- MgPd2Si2 [Fmmm]: r²SCAN position of the reflectivity dip 740 nm, reflectivity at the dip 59 %
- orthorhombic Ga$_{3}$InNb$_{12}$ [Pmmm]: r²SCAN position of the reflectivity dip 480 nm, reflectivity at the dip 53 %
- orthorhombic Zn$_{3}$Ag [Pmm2]: r²SCAN position of the reflectivity dip 690 nm, reflectivity at the dip 61 %
- Y6Al2ON [Fm-3m]: r²SCAN position of the reflectivity dip 520 nm, reflectivity at the dip 54 %
- Ta2Te3 [C2/m]: r2SCAN+rVV10 position of the reflectivity dip 430 nm, reflectivity at the dip 34 %
- hexagonal Zn$_{2}$CoSi [P6$_{3}$/mmc]: r²SCAN position of the reflectivity dip 420 nm, reflectivity at the dip 43 %
- tetragonal Al$_{2}$Cu$_{4}$Pa [I4/mmm]: r²SCAN position of the reflectivity dip 390 nm, reflectivity at the dip 47 %
- TiH2Se2 [C2/m]: r2SCAN+rVV10 position of the reflectivity dip 500 nm, reflectivity at the dip 16 %
- hexagonal Zn$_{3}$Ti$_{4}$ [P6/mmm]: r²SCAN position of the reflectivity dip 740 nm, reflectivity at the dip 54 %
- BaMg2Pd2Ga2 [R-3m]: r²SCAN position of the reflectivity dip 420 nm, reflectivity at the dip 33 %
- NaInGe [F-43m]: r²SCAN position of the reflectivity dip 560 nm, reflectivity at the dip 40 %
- orthorhombic Cu$_{4}$Tm$_{3}$Si$_{4}$ [Immm]: r²SCAN position of the reflectivity dip 530 nm, reflectivity at the dip 45 %
- tetragonal Ga$_{6}$HfSc [P4/mmm]: r²SCAN position of the reflectivity dip 690 nm, reflectivity at the dip 59 %
- CaAu4InGa2 [R-3m]: r²SCAN position of the reflectivity dip 480 nm, reflectivity at the dip 70 %
- hexagonal AgTmSi [P$\bar{6}$2m]: r²SCAN position of the reflectivity dip 570 nm, reflectivity at the dip 46 %
- FeSi-type BeAu: r²SCAN position of the reflectivity dip 480 nm, reflectivity at the dip 47 %